Calculated properties

- ScIn4AlN6 (P3m1): MN12-SX calculated largest eigenvalue gap in the neighborhood of the Fermi level 1.227 eV, calculated energy separation between the highest filled and lowest empty states 1.227 eV
- RuAl2 (Fddd), Se substituting for Ru, 1 in 8: DFT (r2SCAN) calculated energy separation between the highest filled and lowest empty states 0.000 eV
- Rb2H2Te (C2/c), (010) facet, 5.9 Å film: DFT (LDA) electron affinity (EA) 1.48 eV
- Ta11Nb (Cmmm), (010) facet, 13.9 Å film: rev-vdW-DF2 DOS within ~0.2 eV of EF 1.337 states/eV per atom